Simulation summary

At the r2SCAN+rVV10 level, one nickel atom adsorbed on a graphene sheet shows a shortest distance to an C atom at the most stable adsorption site of 2.09 Å, a vertical adatom height in the most favourable adsorption site, referenced to the clean surface's outermost atom of 1.51 Å, a QTAIM (Bader) charge at the minimum-energy site of 0.49 e and a size of the adatom's Hirshfeld spin moment at its lowest-energy binding site of 0.00 Bohr magnetons.